GaIrCoTi in F-43m / r2SCAN + SOC / orbital moments (spins along c, Co) 0.030 μB / orbital moments (spins along c, Ir) 0.021 μB / orbital moments (spins along a, Co) 0.031 μB / orbital moments (spins along a, Ir) 0.009 μB
BeGeAs2 in I-42d, interstitial Ge / r2SCAN with HSE06 band edges / zero phonon line (hole capture at charge +1) 0.87 eV / relaxation energy (hole capture at charge +1) 0.07 eV / emission peak if radiative (hole capture at charge +1) 0.80 eV / emission width at 300 K (hole capture at charge +1) 0.14 eV